DFT results

N12 gives Cu₄Al₃GaSe₂Te₆ (#1) (remark: doubtful: it includes the strain energy of another functional's geometry) an energy of mixing from Cu2Ga2SeTe3 and Cu2Al2SeTe3 in the Cm structure of -1.419 meV/atom.